| formula | case | theory | remark | result |
|---|---|---|---|---|
| ZrO₂:Al,F (antipolar Pbca, Al = 3.12% of cations, F = 1.56% of anions) | zero pressure, one Zr₃₁AlO₆₃F SQS | HSE06 on r2SCAN+rVV10 geometries | not checked against measurements | theoretical E_gap (counting any defect levels) 5.40 eV |
| monoclinic (P21/c) HfO2 with Nd on 6.25% of the cation sites and compensating vacancies on 1.56% of the O sites | clamped to the polar phase's (001) plane at -2% biaxial strain, in its own lowest orientation, one quasi-random Hf30Nd2O63 cell | HSE06 on r2SCAN+rVV10 geometries | not checked against measurements; 4f levels left out | theoretical E_gap (counting any defect levels) 5.11 eV |
| Ruddlesden-Popper Sr3Ti2O7 with 2 Hf for Ti in 2 formula units | lowest arrangement found, stress-free, space group Cc | HSE06 on r2SCAN+rVV10 geometries | not checked against measurements | theoretical E_gap 3.73 eV |
| (010) 180° domain wall in orthorhombic Pca21 HfO₂ | with the tetragonal pattern reversed and the polar layers shifted by half a cell, at +2% biaxial strain across the polar axis | r2SCAN+rVV10 | not checked against measurements | theoretical E_gap (of a single domain, on the supercell's k-mesh) 4.98 eV; theoretical E_gap (with the walls, on the supercell's k-mesh) 4.51 eV; valence-band offset relative to a single domain 0.24 eV; conduction band edge relative to a single domain's -0.23 eV |
| wurtzite-structure ZnO containing 25 at.% lithium and 25 at.% aluminum relative to total cations | zero pressure, one Zn₂₄Li₁₂Al₁₂O₄₈ SQS | r2SCAN | the same calculation in HSE06 missed its lab check | theoretical E_gap (counting any defect levels) 1.67 eV |
| (Mg, Ta) co-doped layered hexagonal AlN with 16.7% Mg and 8.33% Ta on the cation sites, layers held flat | zero pressure, one Al₃₆Mg₈Ta₄N₄₈ SQS | HSE06 on r2SCAN+rVV10 geometries | this method missed its lab check | theoretical E_gap (counting any defect levels) 2.01 eV |
| zirconium-doped wurtzite Al₀.₇₅Sc₀.₂₅N (6.25% of the cation sites) with 2.08% compensating cation vacancies | (0001) growth plane, -2% biaxial strain, disorder represented by a single quasi-random Al₃₂Sc₁₂Zr₃N₄₈ supercell | HSE06 on r2SCAN+rVV10 geometries | this method missed its lab check | theoretical E_gap (counting any defect levels) 3.53 eV |
| sphalerite-type Al₀.₆₇Sc₀.₃₃N with Si occupying 12.5% of the cation sublattice and compensating vacancies occupying 4.17% of it | zero pressure, one Al₂₄Sc₁₆Si₆N₄₈ SQS | PBEsol | the same calculation in HSE06 missed its lab check | theoretical E_gap (counting any defect levels) 1.85 eV |
| polar orthorhombic HfO₂ with Ce substituting for 6.25% of the cations | (001) growth plane, -2% biaxial strain, disorder represented by a single quasi-random Hf₃₀Ce₂O₆₄ supercell | HSE06 on r2SCAN+rVV10 geometries | not checked against measurements | theoretical E_gap (counting any defect levels) 4.15 eV |
| HfO₂ in the monoclinic P21/c structure, Sn content 6.25% of cation sites, uncompensated oxygen-vacancy content 1.56% of oxygen sites | zero pressure, one Hf₃₀Sn₂O₆₃ SQS | HSE06 on r2SCAN+rVV10 geometries | not checked against measurements | theoretical E_gap (counting any defect levels) 3.73 eV |
| rutile-structured TiO₂ | (101)-oriented film, in-plane lattice constants fixed to those of RuO₂, space group P21/c | HSE06 on r2SCAN+rVV10 geometries | not checked against measurements | theoretical E_gap 3.43 eV |
| Gd-substituted polar orthorhombic Hf₀.₅Zr₀.₅O₂ with Gd on 6.25% of cation sites and 1.56% of the O sites vacant to compensate it | epitaxially strained to the (111) plane of the polar phase at -2% biaxial strain, in its own lowest-energy orientation, single Hf₁₅Zr₁₅Gd₂O₆₃ SQS | r2SCAN | not checked against measurements; 4f levels left out | theoretical E_gap (counting any defect levels) 3.83 eV |
| Sr-substituted polar orthorhombic HfO₂ with Sr on 3.12% of cation sites and 1.56% of the O sites vacant to compensate it | (001) growth plane, -2% biaxial strain, disorder represented by a single quasi-random Hf₃₁SrO₆₃ supercell | LDA | not checked against measurements | theoretical E_gap (counting any defect levels) 3.70 eV |
| wurtzite-structure GaN containing 16.7 at.% zinc and 16.7 at.% silicon relative to total cations | zero external stress, single Ga₃₂Zn₈Si₈N₄₈ SQS cell, concerted ferroelectric switching via layered hexagonal geometry | HSE06 on r2SCAN+rVV10 geometries | - | theoretical E_gap (at the transition state) 2.55 eV |
| monolayer WS₂ sandwiched between two MoS₂ monolayers in AbA BcB CbC registry (lettered from the bottom) | sites labeled bottom to top, uppercase for anions and lowercase for cations, strained to the same lattice parameter | optB86b-vdW | not checked against measurements | theoretical E_gap 1.07 eV |
| Mg-doped tetragonal (P42/nmc) HfO₂ with Mg on 3.12% of cation sites and compensating vacancies on 1.56% of O sites | epitaxially strained to the (001) plane of the polar phase at -2% biaxial strain, in its own lowest-energy orientation, single Hf₃₁MgO₆₃ SQS | r2SCAN+rVV10 | not checked against measurements | theoretical E_gap (counting any defect levels) 4.82 eV |
| wurtzite-structure AlN containing 8.33 at.% calcium and 8.33 at.% hafnium relative to total cations | (0001) growth plane, -1% biaxial strain, disorder represented by a single quasi-random Al₄₀Ca₄Hf₄N₄₈ supercell | HSE06 on r2SCAN+rVV10 geometries | this method missed its lab check | theoretical E_gap (counting any defect levels) 3.68 eV |
| perovskite modification of CaHfO₃ | (001) epilayer with -2% biaxial strain, sp. gr. P21/m | DD-PBE0 on r2SCAN+rVV10 geometries | not checked against measurements | theoretical E_gap 6.68 eV |
| rocksalt MgO with 2 Mg replaced by Be in a supercell of 16 formula units | one quasi-random arrangement, film strained -1% biaxially in the (111) plane, P1 structure | HSE06 on r2SCAN+rVV10 geometries | not checked against measurements | theoretical E_gap 6.59 eV |
| wurtzite Zn0.67Mg0.33O with S on 2.08% of the anion sites | stress-free, one quasi-random Zn32Mg16O47S cell | HSE06 | this method missed its lab check | theoretical E_gap (counting any defect levels) 3.12 eV |
| tetragonal (P42/nmc) ZrO2 with S on 6.25% of the anion sites | σ = 0, Zr₃₂O₆₀S₄ supercell | r2SCAN+rVV10 | not checked against measurements; the tetragonal cell is distorted, and is tetragonal only on average | theoretical E_gap (counting any defect levels) 3.14 eV |
| Mg-substituted polar orthorhombic ZrO₂ with Mg on 3.12% of cation sites and 1.56% of the O sites vacant to compensate it | (001) growth plane, +3% biaxial strain, disorder represented by a single quasi-random Zr₃₁MgO₆₃ supercell | HSE06 on r2SCAN+rVV10 geometries | not checked against measurements | theoretical E_gap (counting any defect levels) 5.14 eV |
| Be-substituted polar orthorhombic ZrO₂ with Be on 3.12% of cation sites and 1.56% of the O sites vacant to compensate it | (001) growth plane, 0% biaxial strain, disorder represented by a single quasi-random Zr₃₁BeO₆₃ supercell | LDA | not checked against measurements | theoretical E_gap (counting any defect levels) 3.65 eV |
| TiO₂ in the rutile structure with Ti partially replaced by Ga and V (1 and 1, respectively, in 8 formula units) | space group P1, fully optimized lattice, most stable atomic arrangement found | HSE06 on r2SCAN+rVV10 geometries | not checked against measurements | theoretical E_gap 3.12 eV |
| Te-doped t-Hf₀.₅Zr₀.₅O₂ (P42/nmc, 12.5% Te on cation sites) | zero pressure, one Hf₁₄Zr₁₄Te₄O₆₄ SQS | HSE06 on r2SCAN+rVV10 geometries | not checked against measurements; the tetragonal cell is distorted, and is tetragonal only on average | theoretical E_gap (counting any defect levels) 4.39 eV |
| polar orthorhombic ZrO₂ with Ti substituting for 6.25% of the cations | zero stress, single Zr₃₀Ti₂O₆₄ SQS, homogeneous polarization switching via Pbcm, O ions crossing the cation planes | HSE06 on r2SCAN+rVV10 geometries | - | theoretical E_gap (at the transition state) 4.78 eV |
| rock salt Al0.67Sc0.33N with Mg on 18.8% of the cation sites and compensating vacancies on 6.25% of the N sites | stress-free, one quasi-random Al23Sc16Mg9N45 cell | r2SCAN+rVV10 | the same calculation in HSE06 missed its lab check | theoretical E_gap (counting any defect levels) 1.32 eV |
| P42/nmc-phase HfO₂ whose cation sites are 12.5% Al and whose anion sites are 6.25% F | zero pressure, one Hf₂₈Al₄O₆₀F₄ SQS | HSE06 | not checked against measurements; the tetragonal cell is distorted, and is tetragonal only on average | theoretical E_gap (counting any defect levels) 6.12 eV |
| ZrO₂:Ca,Ta (3.12 and 6.25 cat%, respectively) in the monoclinic P21/c phase | zero pressure, one Zr₂₉Ta₂CaO₆₄ SQS | HSE06 on r2SCAN+rVV10 geometries | not checked against measurements | theoretical E_gap (counting any defect levels) 5.12 eV |
| Ba-substituted polar orthorhombic ZrO₂ with Ba on 3.12% of cation sites and 1.56% of the O sites vacant to compensate it | stress-free, one SQS (Zr₃₁BaO₆₃), homogeneous switching, polar layers become spacers and spacers become polar | HSE06 on r2SCAN+rVV10 geometries | - | theoretical E_gap (at the transition state) 5.35 eV |
| sphalerite-type ZnO with Li and In occupying 4.17% and 4.17% of the cation sublattice, respectively | zero pressure, one Zn₄₄Li₂In₂O₄₈ SQS | r2SCAN | the same calculation in HSE06 missed its lab check | theoretical E_gap (counting any defect levels) 0.94 eV |
| (Ca, Si) co-doped layered hexagonal AlN with 8.33% Ca and 8.33% Si on the cation sites, layers held flat | in-plane lattice fixed to that of wurtzite (0001) at +3% biaxial strain, one Al₄₀Ca₄Si₄N₄₈ special quasirandom structure | PBEsol | the same calculation in HSE06 missed its lab check | theoretical E_gap (counting any defect levels) 2.88 eV |